Simulation summary

Within LDA, Sn5S7Se3 (P3m1) (P3m1 order with 20% unlike pairs) (remark: doubtful: it includes the strain energy of another functional's geometry) is found to have an energy relative to the P3m1 order with 30% unlike pairs of 0.143 meV/atom.
ordered WS₀.₇₅Se₁.₂₅ (P3m1) (10% unlike-species pairs, P3m1 ordering) was studied in PBE+D3(BJ), where its energy relative to the P3m1 order with 30% unlike pairs equals 3.412 meV/atom.